Computed values

| formula | symmetry | functional | energy of formation [eV per atom] |
|---|---|---|---|
| MgZnGe2As4 | No. 82 | DFT-r2SCAN | -0.29 |
| SrCuAgPbSSe3 | No. 1 | MACE-MPA-0 (machine-learned potential) | -0.60 |